Computed values

- TiN in Fm-3m, Cl trapped at a vacancy of Ti, Cl next to 6 N and 4 Ti: r2SCAN+rVV10 on rescaled r2SCAN geometries (remark: not checked against measurements; the small cell strains the interstitial, raising its energy) E<sub>b</sub> of interstitial Cl to the vacancy (no ZPE, E<sub>b</sub> > 0 for attraction) 2.83 eV, trapping energy of interstitial chlorine at the vacancy (positive if trapping is favourable, including r2SCAN zero-point energy) 2.83 eV